With DFT-r2SCAN, we obtain for Mg2CoIrAs2 (Ibam) a states at the Fermi level of 0.32 per eV per atom.